Simulation summary

Formula, Symmetry, Case, Method, Remark, Result, expt.
WAlO₄, "C2/m, no. 12", -, DFT-PBE, -, magnetic moment 0.00 μB/atom, -
BiCuSe2, Pnma, -, hybrid DFT (HSE06), -, calculated band-gap energy 1.00 eV, -
FeMnLi₂O₄, "C2/c, no. 15", -, PBE+U, -, volume 9.5 Å³/atom, -
SmNaS₂, "R-3m, no. 166", -, vdW-DF-cx, 4f moments left out, magnetic moment 0.00 μB/atom, -
PtFeO₄, "P2₁/m, no. 11", -, DFT (r2SCAN), -, maximum local moment m_max 1.64 Bohr magnetons; magnetic polarization J 0.00 T; ferromagnetic stabilization energy relative to the lowest competing magnetic order -42.5 meV per magnetic atom, -
MnCaSrSb₂, "Pna2₁, no. 33", -, DFT (r2SCAN), -, volume 30.6 Å³/atom, -
Fe₂YSi₂, "I4/mmm, no. 139", -, DFT (r2SCAN), -, E_form -0.58 eV per atom, -
GaGd₃N, "Pm-3m, no. 221", -, DFT (r2SCAN), -, calculated band-gap energy 0.00 eV, -
gamma-Sr₂GeSe₄, -, -, r²SCAN+rVV10, -, magnetic moment 0.00 μB/atom, -
RbCaBi, P4/nmm, start: r²SCAN, G₀W₀@r²SCAN, -, smallest direct energy gap from single-shot GW with r²SCAN orbitals and eigenvalues 2.05 eV; G₀W₀/r²SCAN gap difference Eg(direct) − Eg(fundamental) 0.11 eV, -
RhAgP₂Se₆, "P-31c, no. 163", -, hybrid DFT (HSE06), -, calculated Eg (direct) 1.54 eV, -
YAB (yttrium aluminium borate), "R32, no. 155", -, DFT (r2SCAN), -, magnetic moment 0.00 μB/atom, -
AlLiSi₂O₆, "I-4, no. 82", -, hybrid DFT (HSE06), -, calculated Eg (direct) 7.47 eV, -
calcite calcium carbonate, -, -, DFT (r2SCAN), -, bulk modulus 83 GPa, "bulk modulus = 76.8 GPa (calcite, isotropic polycrystalline average)"
Fe₈N₇, "F-43m, no. 216", -, DFT (r2SCAN), -, E_form -0.02 eV per atom, -
Al₄Cs₅F₁₇, "P4/mmm, no. 123", -, DFT (r2SCAN), -, E_form -3.58 eV per atom, -